DFT results

RbPd$_2$F$_5$ in Imma, $\mathrm{V_{Pd}}$ (q = 0) (4-fold site), supercell of 32 atoms / N12 / electronic DOS in a window of about ±0.4 eV centered on the Fermi energy 0.364 states/eV per atom
GaSiTe$_4$ in I$\bar{4}$, $\mathrm{Ge_{Ga}}$, 1 out of 8 / MS-PBEl / electronic DOS in a window of about ±0.4 eV centered on the Fermi energy 0.602 states/eV per atom
Ca2Au3InAl4 in P-4m2, neutral N interstitial, 30-atom cell / DFT-PBEsol / electronic DOS in a window of about ±0.4 eV centered on the Fermi energy 0.407 states/eV per atom
Sr$_3$MgP in Pm$\bar{3}$m, $\mathrm{Se_{P}}$, 1 out of 8 / v2-sregTM / electronic DOS in a window of about ±0.4 eV centered on the Fermi energy 0.879 states/eV per atom
W2Ag2CuAl3 in P4mm / rMS-RPBEl / electronic DOS in a window of about ±0.4 eV centered on the Fermi energy 0.590 states/eV per atom
Sr2Pt5Ag5 in Pmmm, Ni substituting for Pt (next to 5 Ag and 3 Pt), 1 in 10 / DFT-HSE06 / electronic DOS in a window of about ±0.4 eV centered on the Fermi energy 0.290 states/eV per atom
Co$_2$AlGe$_2$ in P$\bar{3}$m1 / DFT-r2SCAN / electronic DOS in a window of about ±0.4 eV centered on the Fermi energy 0.406 states/eV per atom
SnW2MoS8 in Pmm2 / rVV10 / electronic DOS in a window of about ±0.4 eV centered on the Fermi energy 0.213 states/eV per atom
V$_6$PdAl in Pm$\bar{3}$, $\mathrm{v_{Pd}}$ (q = 0), supercell of 32 atoms / DFT-HSE06 / electronic DOS in a window of about ±0.4 eV centered on the Fermi energy 0.943 states/eV per atom
Zr$_5$Si$_3$ in Fmmm / r²SCAN+D3(BJ)-ATM+SOC / electronic DOS in a window of about ±0.4 eV centered on the Fermi energy 0.874 states/eV per atom
SrAu$_2$In in R$\bar{3}$m, $\mathrm{Sn_{In}}$, 1 out of 8 / DFT-HSE06 / electronic DOS in a window of about ±0.4 eV centered on the Fermi energy 0.395 states/eV per atom
CaRuGa2 in R-3m / HSEsol / electronic DOS in a window of about ±0.4 eV centered on the Fermi energy 0.385 states/eV per atom